Calculated properties

| Formula | System | Functional | Remark | Result |
|---|---|---|---|---|
| tetragonal Hf0.75Zr0.25O2:Si (P42/nmc, Si at 6.25% of cations) | zero stress, one Hf23Zr7Si2O64 special quasirandom structure (SQS) | DFT-r2SCAN | the same calculation in r2SCAN+rVV10 missed its lab check; the tetragonal cell is distorted, and is tetragonal only on average; the cell is held, and may deform if free | mean static dielectric constant at fixed strain 43.3; minimum principal static dielectric constant (clamped, constant strain) 19.7; middle eigenvalue of the static dielectric tensor at fixed strain 47.4; largest principal static dielectric constant at fixed strain 62.9 |
| polar orthorhombic (Pca21) Hf0.25Zr0.75O2 with Mg on 6.25% of the cation sites and compensating vacancies on 3.12% of the O sites | zero stress, one Zr23Hf7Mg2O62 special quasirandom structure (SQS) | r2SCAN+rVV10 | - | mean static dielectric constant at fixed strain 24.4; low-frequency dielectric constant along [100], the long axis, at constant strain 20.3; static dielectric tensor component ε_22 at constant strain 24.8; static dielectric tensor component ε_33 at fixed strain, with 3 along the polar axis c 28.0 |
| monoclinic (P21/c) ZrO2 with C on 1.56% of the anion sites and compensating vacancies on 1.56% of the O sites | stress-free, Zr32CO62 cell | DFT-PBEsol | - | mean static dielectric constant at fixed strain 20.6; minimum principal static dielectric constant (clamped, constant strain) 17.5; middle eigenvalue of the static dielectric tensor at fixed strain 21.6; largest principal static dielectric constant at fixed strain 22.8 |
| o-HfO2 (Pca2_1) anion-doped with Se on 3.12% of the anion sublattice | fully relaxed Hf32O62Se2 supercell | DFT-PBEsol | - | mean static dielectric constant at fixed strain 24.6; low-frequency dielectric constant along [100], the long axis, at constant strain 21.7; static dielectric tensor component ε_22 at constant strain 25.6; static dielectric tensor component ε_33 at fixed strain, with 3 along the polar axis c 26.6 |
| Ruddlesden-Popper Sr5Ti4O13 with 1 Al for Ti and 1 Nb for Ti in 2 formula units | lowest arrangement found, stress-free, space group C2, the ideal Ruddlesden-Popper cell's axes a ≤ b, single domain at 0 K and fixed strain | DFT-PBEsol | the same calculation in r2SCAN+rVV10 missed its lab check | mean static dielectric constant ε_0 168; a-axis static dielectric constant 233; static dielectric constant along b 237; c-axis static dielectric constant 34.2 |
| 2 Y_Mg + 1 V_Mg in 16-formula-unit rock-salt MgO | most favorable arrangement found, cell and ions relaxed, space group C2, pseudo-cubic axes with a ≤ b ≤ c, monodomain fixed-strain response at 0 K | r2SCAN+rVV10 with PBEsol's Born charges and ε∞ | this method missed its lab check; r2SCAN+rVV10 misses the rise in permittivity seen in real (Be,Mg)O films | mean static dielectric constant ε_0 13.1; a-axis static dielectric constant 11.6; static dielectric constant along b 13.9; c-axis static dielectric constant 13.9 |
| 16-formula-unit anatase TiO2 cell containing 1 Sb_Ti and 1 N_O | lowest-energy arrangement found, stress-free, space group Pm, axes of the ideal anatase cell with a ≤ b, single domain at 0 K, clamped strain | DFT-PBEsol | the same calculation in r2SCAN+rVV10 missed its lab check | mean static dielectric constant ε_0 47.2; a-axis static dielectric constant 56.5; static dielectric constant along b 57.5; c-axis static dielectric constant 27.7 |
| monoclinic (P21/c) HfO2 with Mg on 6.25% of the cation sites and W on 6.25% of the cation sites | stress-free, one quasi-random Hf28Mg2W2O64 cell | DFT-HSE06 | - | mean static dielectric constant at fixed strain 18.3; minimum principal static dielectric constant (clamped, constant strain) 15.0; middle eigenvalue of the static dielectric tensor at fixed strain 19.1; largest principal static dielectric constant at fixed strain 20.7 |
| O-deficient, C-doped tetragonal Hf0.5Zr0.5O2 (P42/nmc) with 1.56% C on anion sites and 1.56% compensating vacancies on O sites | zero stress, one Hf16Zr16CO62 special quasirandom structure (SQS) | DFT-PBEsol | the same calculation in r2SCAN+rVV10 missed its lab check; the cell is held, and may deform if free | mean static dielectric constant at fixed strain 52.4; minimum principal static dielectric constant (clamped, constant strain) 21.0; middle eigenvalue of the static dielectric tensor at fixed strain 55.8; largest principal static dielectric constant at fixed strain 80.5 |
| (111)-oriented rock-salt SrO/BaO superlattice | cation planes per layer: 2/2, cell: stress-free, space group: R-3m, axes: pseudocubic a ≤ b ≤ c, T: 0 K, single domain, constant strain | DFT (LDA) | not checked against measurements | mean static dielectric constant ε_0 36.7; static k value (out of plane) 33.1; a-axis static dielectric constant 36.7; static dielectric constant along b 36.7; c-axis static dielectric constant 36.7 |
| perovskite (BaTiO3)_8 cell with N occupying 2 of the O positions and 1 more left vacant | most favorable arrangement found, cell and ions relaxed, space group P1, pseudo-cubic axes with a ≤ b ≤ c, monodomain fixed-strain response at 0 K | DFT (LDA) | the same calculation in r2SCAN+rVV10 missed its lab check; a very soft mode makes the permittivity uncertain along one axis; functionals disagree over twofold along one direction; the cell is polar, so this may be a frozen ferroelectric's response | mean static dielectric constant ε_0 319; a-axis static dielectric constant 830; static dielectric constant along b 80.6; c-axis static dielectric constant 49.4 |
| aluminum and phosphorus co-doped tetragonal-phase Hf0.5Zr0.5O2 (P42/nmc), at 3.12% and 3.12% of cation sites, respectively | zero stress, one Hf15Zr15AlPO64 special quasirandom structure (SQS) | DFT (LDA) | the same calculation in r2SCAN+rVV10 missed its lab check; the cell is held, and may deform if free | mean static dielectric constant at fixed strain 44.6; minimum principal static dielectric constant (clamped, constant strain) 24.2; middle eigenvalue of the static dielectric tensor at fixed strain 46.0; largest principal static dielectric constant at fixed strain 63.5 |
| monoclinic (P21/c) Hf0.5Zr0.5O2 with Zn on 3.12% of the cation sites and compensating vacancies on 1.56% of the O sites | clamped to the polar phase's (111) plane at +2% biaxial strain, in its own lowest orientation, one quasi-random Zr16Hf15ZnO63 cell | r2SCAN+rVV10 | not checked against measurements | mean static dielectric constant at fixed strain 19.8; static relative permittivity perpendicular to the film plane, strain held fixed, long axis inclined about 55° and twofold axis about 55° to the normal, the normal within the obtuse monoclinic angle 20.9; mean high-frequency relative permittivity 4.84; minimum principal static dielectric constant (clamped, constant strain) 17.1; middle eigenvalue of the static dielectric tensor at fixed strain 20.7; largest principal static dielectric constant at fixed strain 21.6 |
| Al-doped t-ZrO2 (P42/nmc, 12.5% cation substitution, 3.12% of O sites vacant for charge compensation, dopants filling successive cation planes normal to the polar-phase c axis) | fully relaxed Zr28Al4O62 supercell | r2SCAN+rVV10 | this method missed its lab check; the cell is held, and may deform if free; functionals disagree widely | mean static dielectric constant at fixed strain 57.5; minimum principal static dielectric constant (clamped, constant strain) 19.7; middle eigenvalue of the static dielectric tensor at fixed strain 51.3; largest principal static dielectric constant at fixed strain 101.6 |
| polar orthorhombic (Pca21) ZrO2 with Al on 3.12% of the cation sites and Cl on 1.56% of the anion sites | stress-free, one quasi-random Zr31AlO63Cl cell | DFT-PBEsol | - | mean static dielectric constant at fixed strain 26.7; low-frequency dielectric constant along [100], the long axis, at constant strain 22.0; static dielectric tensor component ε_22 at constant strain 29.1; static dielectric tensor component ε_33 at fixed strain, with 3 along the polar axis c 29.1 |
| vacancy-compensated Sr-doped Hf0.5Zr0.5O2 (monoclinic, P21/c) with 6.25% Sr on cation sites and 3.12% vacancies on O sites | epitaxially strained to the (001) plane of the polar phase at +2% biaxial strain, in its own lowest-energy orientation, single Hf15Zr15Sr2O62 SQS | r2SCAN+rVV10 | not checked against measurements | mean static dielectric constant at fixed strain 18.5; static permittivity normal to the film at fixed strain, with its long axis in the film's plane and its twofold axis in the film's plane 20.6; mean high-frequency relative permittivity 4.60; minimum principal static dielectric constant (clamped, constant strain) 15.8; middle eigenvalue of the static dielectric tensor at fixed strain 19.0; largest principal static dielectric constant at fixed strain 20.7 |
| polar orthorhombic (Pca21) ZrO2 with Sr on 6.25% of the cation sites and W on 6.25% of the cation sites | stress-free, one quasi-random Zr28Sr2W2O64 cell | DFT-r2SCAN | - | mean static dielectric constant at fixed strain 31.3; low-frequency dielectric constant along [100], the long axis, at constant strain 23.4; static dielectric tensor component ε_22 at constant strain 33.8; static dielectric tensor component ε_33 at fixed strain, with 3 along the polar axis c 36.7 |
| monoclinic (P21/c) Hf0.5Zr0.5O2 with Mg on 6.25% of the cation sites and Ta on 12.5% of the cation sites | stress-free, one quasi-random Hf13Zr13Ta4Mg2O64 cell | DFT (LDA) | - | mean static dielectric constant at fixed strain 19.0; minimum principal static dielectric constant (clamped, constant strain) 15.6; middle eigenvalue of the static dielectric tensor at fixed strain 19.7; largest principal static dielectric constant at fixed strain 21.8 |
| strontium and niobium co-doped tetragonal-phase HfO2 (P42/nmc), at 6.25% and 12.5% of cation sites, respectively | zero stress, one Hf26Nb4Sr2O64 special quasirandom structure (SQS) | DFT-r2SCAN | the same calculation in r2SCAN+rVV10 missed its lab check; the tetragonal cell is distorted, and is tetragonal only on average; linear only in small fields; functionals disagree widely | mean static dielectric constant at fixed strain 39.4; minimum principal static dielectric constant (clamped, constant strain) 19.0; middle eigenvalue of the static dielectric tensor at fixed strain 44.4; largest principal static dielectric constant at fixed strain 54.9 |
| polar orthorhombic (Pca21) HfO2 with Y on 12.5% of the cation sites and compensating vacancies on 3.12% of the O sites, with the dopants filling adjacent cation planes in turn, normal to the polar phase's b axis | stress-free, Hf28Y4O62 cell | DFT-r2SCAN | - | mean static dielectric constant at fixed strain 22.3; low-frequency dielectric constant along [100], the long axis, at constant strain 19.7; static dielectric tensor component ε_22 at constant strain 22.8; static dielectric tensor component ε_33 at fixed strain, with 3 along the polar axis c 24.5 |
| perovskite CaTiO3 with 1 Sr for Ca and 1 Hf for Ti in 8 formula units | one quasi-random cell, stress-free, space group P1, pseudocubic axes a ≤ b ≤ c, single domain at 0 K and fixed strain | r2SCAN+rVV10 with PBEsol's Born charges and ε∞ | this method missed its lab check; the perovskite cell's tilts and polarity may come from its cation order; a very soft mode makes the permittivity uncertain along one axis; the cell is polar, so this may be a frozen ferroelectric's response; r2SCAN+rVV10 overestimates undoped CaTiO3's permittivity | mean static dielectric constant ε_0 203; a-axis static dielectric constant 373; static dielectric constant along b 130; c-axis static dielectric constant 107 |
| polar orthorhombic ZrO2 with Sn substituting for 6.25% of the cations | (111) growth plane, +2% biaxial strain, disorder represented by a single quasi-random Zr30Sn2O64 supercell | DFT-PBEsol | not checked against measurements | mean static dielectric constant at fixed strain 28.7; static dielectric constant perpendicular to the film plane at constant strain 27.3; mean high-frequency relative permittivity 5.47; low-frequency dielectric constant along [100], the long axis, at constant strain 22.3; static dielectric tensor component ε_22 at constant strain 31.2; static dielectric tensor component ε_33 at fixed strain, with 3 along the polar axis c 32.5 |
| Pca2₁ HfO2 with Sr on 6.25% and W on 6.25% of the cation sites | zero stress, one Hf28Sr2W2O64 special quasirandom structure (SQS) | DFT-HSE06 | - | mean static dielectric constant at fixed strain 24.2; low-frequency dielectric constant along [100], the long axis, at constant strain 20.1; static dielectric tensor component ε_22 at constant strain 26.8; static dielectric tensor component ε_33 at fixed strain, with 3 along the polar axis c 25.7 |
| polar orthorhombic (Pca21) HfO2 with Mg on 6.25% of the cation sites and compensating vacancies on 3.12% of the O sites | (111) growth plane, -2% biaxial strain, disorder represented by a single quasi-random Hf30Mg2O62 supercell | DFT (LDA) | not checked against measurements | mean static dielectric constant at fixed strain 20.6; static dielectric constant perpendicular to the film plane at constant strain 22.3; mean high-frequency relative permittivity 5.01; low-frequency dielectric constant along [100], the long axis, at constant strain 17.9; static dielectric tensor component ε_22 at constant strain 21.1; static dielectric tensor component ε_33 at fixed strain, with 3 along the polar axis c 22.9 |
| polar orthorhombic (Pca21) HfO2 with La on 12.5% of the cation sites and compensating vacancies on 3.12% of the O sites | (001) growth plane, +2% biaxial strain, disorder represented by a single quasi-random Hf28La4O62 supercell | DFT (LDA) | not checked against measurements; the polar phase is strongly distorted | mean static dielectric constant at fixed strain 25.8; static dielectric constant perpendicular to the film plane at constant strain 27.6; mean high-frequency relative permittivity 5.06; low-frequency dielectric constant along [100], the long axis, at constant strain 22.4; static dielectric tensor component ε_22 at constant strain 27.3; static dielectric tensor component ε_33 at fixed strain, with 3 along the polar axis c 27.6 |
| Pca2₁ HfO2 with Al on 6.25% and W on 3.12% of the cation sites | zero stress, one Hf29Al2WO64 special quasirandom structure (SQS) | DFT-PBEsol | - | mean static dielectric constant at fixed strain 23.6; low-frequency dielectric constant along [100], the long axis, at constant strain 19.8; static dielectric tensor component ε_22 at constant strain 26.2; static dielectric tensor component ε_33 at fixed strain, with 3 along the polar axis c 24.9 |
| (001)-oriented rock-salt MgO/ZnO superlattice | layering 2/2 (cation planes), stress-free, SG P4/nmm, pseudocubic frame with a ≤ b, single-domain, 0 K, clamped lattice | r2SCAN+rVV10 with PBEsol's Born charges and ε∞ | not checked against measurements; r2SCAN+rVV10 misses the rise in permittivity seen in real (Be,Mg)O films | mean static dielectric constant ε_0 14.3; static k value (out of plane) 13.5; a-axis static dielectric constant 14.7; static dielectric constant along b 14.7; c-axis static dielectric constant 13.5 |